LDA run on zirconium nitride chloride (space group R-3m, No. 166), two-dimensional (2D) nanosheet, layer count 1 finished: direction-averaged hole mass m_h (harmonic mean) = 3.557 m₀
LDA run on Co3NiSi8 (space group I4/mmm, No. 139) finished: unit-cell parameter a = 5.292 angstrom, unit cell dimension c = 10.61 angstrom
MS2 run on C11b FeAl2, neutral H interstitial, 27-atom simulation cell finished: total magnetic moment per cell = 1 Bohr magnetons, maximum atom-resolved spin moment = 0.378 Bohr magnetons
GGA-PBEsol run on PtNi3Al4 (space group C2/m, No. 12), Ir dopant on a Pt site, sublattice concentration 1/4 finished: unit-cell parameter a = 5.862 angstrom, unit-cell parameter b = 11.66 angstrom, unit cell dimension c = 2.889 angstrom, average nearest-neighbor distance at the 14-coordinate dopant site = 2.712 angstrom, ΔV/V (per-atom volumes) = -0.422 %
PET-OMat-S (machine-learned potential) run on WCu (space group P4/nmm), (100) surface, 6.4 Å film finished: specific surface energy = 2.36 J m-2
LDA run on GeSb2Se2Te2 (space group R3m, No. 160) (remark: doubtful: it includes the strain energy of another functional's geometry) finished: formation enthalpy = -0.17 eV atom⁻¹
GGA-PBE run on Nb2GeSe (space group Imm2, No. 44) finished: V/N = 17.9 Å³ per atom
rVV10 run on TiSnSe4 (space group P2/m, No. 10) finished: V/N = 25.2 Å³ per atom
LDA run on KMgScN2 (space group P-4m2, No. 115), Sb dopant on a Mg site, sublattice concentration 1/8 (remark: doubtful) finished: total magnetic moment per cell = 0.007 Bohr magnetons, maximum atom-resolved spin moment = 0.001 Bohr magnetons
r2SCAN+D3(BJ)-ATM run on BaLi2GeSe4 (space group I-42m) finished: Voigt–Reuss–Hill shear modulus = 20.07 GPa, VRH Young's modulus = 51.14 GPa, maximum zone-centre vibrational frequency of the computational cell = 314.7 cm^-1, isotropic Poisson ratio (VRH) = 0.274, aggregate compressional wave velocity V_P = 3.822 km/s, polycrystalline transverse sound velocity = 2.133 km/s
PBE+D3 run on alpha-quartz germanium oxide, H dopant on an O site, sublattice concentration 1/18 (remark: doubtful: it includes the strain energy of another functional's geometry) finished: substitutional energy = 3.44 eV
GGA-PBEsol run on SnSi5 (space group P3m1, No. 156), B dopant on a Si site (site 3 of 5), sublattice concentration 1/20 finished: unit-cell parameter a = 3.894 angstrom, unit cell dimension c = 9.728 angstrom, average nearest-neighbor distance at the 4-coordinate dopant site = 2.102 angstrom, ΔV/V (per-atom volumes) = -4.052 %
rSCAN run on thallium bismuth sulfide(11-20) surface (space group R-3m, No. 166), 8.2 Å thin film finished: VBM depth below vacuum = 4.92 eV
GGA-PBEsol run on W2MoReSe4S4, two-dimensional (2D) nanosheet finished: maximum atom-resolved spin moment = 0.327 Bohr magnetons
GGA-PBE run on MgCd2ZnO4 (space group Pm, No. 6), neutral O self-interstitial, 32-atom cell, μ_i = μ_i(pure element) (remark: doubtful: it includes the strain energy of another functional's geometry) finished: defect formation enthalpy ΔH_f = 1.60 eV
GGA-PBE run on SnSiO4 (space group Cmmm) finished: calculated smallest direct gap = 2.178 eV